PbCdCu2Te4 in I-42m, No. 121
functional: PBEsol
calculated bandgap energy: 0.00 eV

WMo3Te8 in Imm2, No. 44, biaxial ε∥ = -0.75%, (010) plane
functional: r2SCANh
calculated bandgap energy: 1.32 eV

Sc4FeSeS2 in P2/m
functional: r2SCAN
calculated bandgap energy: 0.00 eV

ZnCd3MgS3Se2 in Cm, No. 8, ordering with Cm symmetry, 37% of pairs unlike
functional: HSE06
calculated bandgap energy: 2.24 eV

GaRh6Mo in P4/mmm, No. 123, uniaxial strain ∥ [100]: -1.2%
functional: PBEsol
calculated bandgap energy: 0.00 eV

HfZr2S2Te3Se in P1, Cm order with 31% unlike pairs
functional: HISS
remark: doubtful
calculated bandgap energy: 0.49 eV

CCl2F3I in Cmce
functional: HSE06+D3(BJ)
calculated bandgap energy: 3.33 eV

Ni15Pt in P-6m2, No. 187
functional: PBEsol+SOC
calculated bandgap energy: 0.00 eV

CuNi4Pt3 in I4/mmm, No. 139, at p = 15 GPa
functional: HISS
calculated bandgap energy: 0.00 eV

CeK3P2S8 in P2_1/c, No. 14
functional: HSE06
calculated bandgap energy: 3.55 eV

Al2Cu4Ni in R-3m, No. 166, uniaxial strain ∥ [11-20]: +1.6%
functional: HSE06
calculated bandgap energy: 0.00 eV

La4NiO8 in Cmmm
functional: HSEsol
calculated bandgap energy: 2.02 eV